an extra Ni atom in amorphous Ta2O5, charge 0, mean over cells; HSE06 on r²SCAN geometries (remark: not checked against measurements; a learned potential made the glass); barrier to migrate 10 Å from its lowest site 1.24 eV
interstitial Nb in amorphous Si₃N₄, charge state 0, averaged over cells; r²SCAN+rVV10 on r²SCAN geometries (remark: not checked against measurements; a learned potential made the glass; an electronic state is unsure; the guest binds to a flaw of the glass in some cells; a lower path may be missing); barrier to migrate 10 Å from its lowest site 4.93 eV